Crystal; Space group; System; Functional; Remark; Total aluminum spin population [electrons]; Total carbon spin population [electrons]; Total fluorine spin population [electrons]; Total oxygen spin population [electrons]
α-Al2O3; R-3c; substitutional F impurity at the O site adjacent to a substitutional C impurity at the O site, +1 charge state, S = 1, near-C1 symmetry; hybrid DFT (HSE06); the ground state is unsure; 0.21; 1.42; 0.00; 0.37